{"formula": "In5GaPb4", "sg": "P4/m", "case": "(211) surface", "xc": "r²SCAN", "electron work function [eV]": 3.91}